CdHgSe2 (P-4m2), -4.5% biaxial strain in the (001) plane, other dimensions held / DFT (LDA) / energy relative to the unstrained structure 48.23 meV/atom / average in-plane stress (σxx + σyy)/2 (tensile > 0) -6.720 GPa
3C-SiC (#216), +0.5% (111) biaxial strain / Tersoff (force field) / energy relative to the unstrained structure 0.948 meV/atom / average in-plane stress (σxx + σyy)/2 (tensile > 0) 2.985 GPa
AgAu2 (Cmcm), -1% biaxial strain in the (001) plane / EAM (force field) / energy relative to the unstrained structure 1.005 meV/atom / average in-plane stress (σxx + σyy)/2 (tensile > 0) -0.988 GPa
BiSbSeTe₂ (#160), +2.4% strain along the [0001] axis, no transverse cell relaxation / PET-MAD-S 1.6+D3(BJ) (machine-learned potential) / energy relative to the unstrained structure 1.433 meV/atom / uniaxial tensile stress (negative in compression) 0.547 GPa
ZrTiCu₂ (#99), +1% (001) biaxial strain, out-of-plane dimension fixed / MACE-MPA-0 (machine-learned potential) / energy relative to the unstrained structure 2.183 meV/atom / average in-plane stress (σxx + σyy)/2 (tensile > 0) 2.142 GPa
GeSi₂O₆ (#21), +3% (001) biaxial strain, out-of-plane dimension fixed / rigid-ion Morse (force field) / energy relative to the unstrained structure 21.60 meV/atom / average in-plane stress (σxx + σyy)/2 (tensile > 0) 7.378 GPa
marcasite-type OsSb₂, ε_[100] = +2%, uniaxial / DFT (LDA) / energy relative to the unstrained structure 5.519 meV/atom / uniaxial tensile stress (negative in compression) 4.430 GPa
graphite (C) (#194), -2.4% (0001) biaxial strain, out-of-plane dimension fixed / GFN1-xTB (tight binding) / energy relative to the unstrained structure 49.64 meV/atom / average in-plane stress (σxx + σyy)/2 (tensile > 0) -41.06 GPa
Ge₅Si₃ (#160), +1.5% (0001) biaxial strain / PET-OMat-S (machine-learned potential) / energy relative to the unstrained structure 5.108 meV/atom / average in-plane stress (σxx + σyy)/2 (tensile > 0) 2.355 GPa
MgCdCu₄Si₂Se₈ (#6), +2% (001) biaxial strain, out-of-plane dimension fixed / CHGNet 0.3.0 (machine-learned potential) / energy relative to the unstrained structure 6.437 meV/atom / average in-plane stress (σxx + σyy)/2 (tensile > 0) 2.145 GPa
Ba2FeNbO6 (P4/mmm), +2% uniaxial strain along [100] / CHGNet 0.3.0 (machine-learned potential) (remark: not the ground state) / energy relative to the unstrained structure 3.136 meV/atom / uniaxial tensile stress (negative in compression) 3.505 GPa
BaCo₂AsPO₈ (#146), -3% (0001) biaxial strain / PET-OMat-S (machine-learned potential) / energy relative to the unstrained structure 14.63 meV/atom / average in-plane stress (σxx + σyy)/2 (tensile > 0) -6.014 GPa